Crystal; Case; Method; Remark; Result
thermal atomic layer deposition of Rh on the (211) face of rhodium from (η4-buta-1,3-diene)(η5-cyclopentadienyl)rhodium(I) and then H2O; doses: 10 Pa for 2 s then 100 Pa for 10 s, with 5 s purges; a mean-field microkinetic model on r2SCAN+rVV10//rev-vdW-DF2 (worse than guessing on published processes); "this model missed its lab check; every site acts as a step edge in the model; the precursor already loosens a ligand as it lands; the model has no sink for the precursor's carbon, so any that stays limits growth; the slab's lower magnetic state isn't used; no growth of Rh, with solid C favoured; that may be false, as this functional puts deposition too far uphill"; "net growth per cycle of rhodium at a deposition temperature of 100 °C 0.00 atoms/nm²; net growth per cycle of rhodium at a deposition temperature of 200 °C 0.00 atoms/nm²"
dissociative electron ionisation of an isolated RhF(CO)3 molecule into Rh(CO)3⁺, atomic fluorine and 2 outgoing electrons; -; CCSD(T)//ωB97X-D3(BJ); not checked against measurements; 0 K thermochemical threshold energy 11.77 eV
MgO(111) pre-fluorinated to 13.1 bridging F/nm², with 6.6 O/nm² subsequently replaced at 2 F per O; 0.92 nm^2 surface supercell; rev-vdW-DF2//r2SCAN+rVV10; a rebuilt layer, which a real surface needn't reach; ΔV_vac relative to the unmodified surface, referenced to the bulk-like potential in the slab interior 0.52 eV
Yb-doped monoclinic HfO2 (P21/c) with Yb on 6.25% of cation sites and charge-compensating vacancies on 1.56% of O sites; 0 GPa, Hf30Yb2O63 quasirandom supercell, single configuration; DFT-HSE06; "not checked against measurements; 4f levels left out"; calculated energy band gap (counting any defect levels) 5.19 eV
AlMe2Cl adsorbed on fluorinated rutile GeO2(110), with 5.6 terminal F and 5.6 bridging F per nm²; coverage 0.93 per nm², intact; r2SCAN+rVV10; "not checked against measurements; the gap nearly closes, so it's sensitive to the cell and method; depends on the slab's thickness; counts from the monomer, though the vapour can be largely dimers; at best metastable, as a reacted form is lower in r2SCAN+rVV10"; E_ads (negative for stable adsorption) -0.84 eV
adsorbed TiCl4 on a bare α-Al2O3 (0001) surface; molecularly adsorbed at 0.73 per nm²; HSE06-D3//r2SCAN+rVV10; "not checked against measurements; partly dissociated, with a bond stretched by over 18%"; E_ads (negative for stable adsorption) -3.72 eV
anatase titanium dioxide; Va_Ti, charge 0, spin 1, about C1 symmetry, nucleus: O with 3 Ti at 1.87 to 2.15 Å, 3.53 Å from the atom with the most spin; r2SCAN on HSE06 geometries; "the state is in doubt; in a test radical the isotropic part was over 25% off the all-electron value"; "isotropic part of the ¹⁷O hyperfine tensor -1.84 MHz; axial component of the ¹⁷O hyperfine tensor, (A∥ − A_iso)/2 -1.40 MHz"
surface-bound CH2OH on aluminum-terminated θ-CuAl2(001); -; rev-vdW-DF2; this method missed its lab check; formation energy referenced to gas-phase CH4, H2O and H2 0.78 eV